Calculated properties

When gaseous PtCl2(cod)⁺ (doublet, cation of: dichloro(1,5-cyclooctadiene)platinum) is calculated with ωB97X-D3(BJ), the distance from the platinum centre to a ligand chlorine atom is 2.318 Å, the shortest Pt–C bond length (central atom to ligand) is 2.155 Å, the longest center-to-ligand Pt–C distance is 2.167 Å, the Cl–Pt–Cl valence angle is 67 deg and the Cl-Pt-cod angle is 146 degrees.

When the protonolysis reaction PtCl2(CO)2 + (CH3)2NNH2 → Pt(CH3N(CH3)NH)Cl(CO)2 + HCl in the gas phase is calculated with ωB97X-D3(BJ), the R_Pt–Cl (reacting bond in reactant 1) is 2.28 Å, the Pt–Cl Mayer bond order in the first reactant (reacting bond) is 0.81, the q(Pt) (Hirshfeld, reactant 1) is 0.33 e, the H–N interatomic distance for the bond undergoing reaction in the second reactant is 1.01 Å and the MBO(H–N) for the reacting bond in the second reactant is 0.99.